Simulation summary

- monoclinic HfO$_{2}$ (P2$_{1}$/c), Li-on-Hf substitution, charge -2, spin 1/2, about C1 symmetry, nucleus: Hf with 7 O at 2.04 to 2.26 Å, 4.76 Å from the atom with the most spin: r2SCAN on HSE06 geometries (remark: this charge is never the stable one; the isotropic part lacks core polarization) isotropic component of the ¹⁷⁷Hf hyperfine tensor 0.85 MHz, axial part (A∥ − A$_{iso}$)/2 of the ¹⁷⁷Hf hyperfine tensor 0.64 MHz